With PW91+U, we obtain for FeSrCO2 (No. 123) a density of electronic states g(E) within roughly 0.2 eV on either side of the Fermi level of 0.276 states/eV per atom, a spin polarization ratio near the Fermi energy of 10.15 % and a largest local magnetic moment (spin contribution) of 3.248 μB. Calculations on rutile WO2 (No. 136) with r2SCAN+rVV10 yield a density of electronic states g(E) within roughly 0.2 eV on either side of the Fermi level of 0.227 states/eV per atom. With PBEsol, we obtain for CoAuAl3 (P3m1) a density of electronic states g(E) within roughly 0.2 eV on either side of the Fermi level of 0.231 states/eV per atom. Calculations on MoWNbS6 (No. 8) ((100) in-plane biaxial strain of +2%) with optB86b-vdW yield a density of electronic states g(E) within roughly 0.2 eV on either side of the Fermi level of 0.331 states/eV per atom. Calculations on Ni3PtCo3 (No. 160) with PBE yield a density of electronic states g(E) within roughly 0.2 eV on either side of the Fermi level of 1.231 states/eV per atom, a spin polarization ratio near the Fermi energy of -72.82 % and a largest local magnetic moment (spin contribution) of 1.757 μB. Calculations on Hg4SSe2Te (Cm) (on the lattice of Pb4SSe2Te) with PBE yield a density of electronic states g(E) within roughly 0.2 eV on either side of the Fermi level of 0.111 states/eV per atom. Calculations on cubic NbBaO3 with PBE yield a density of electronic states g(E) within roughly 0.2 eV on either side of the Fermi level of 0.245 states/eV per atom. With BLYP, we obtain for TaNb2MoC3 (R3m) a density of electronic states g(E) within roughly 0.2 eV on either side of the Fermi level of 0.231 states/eV per atom.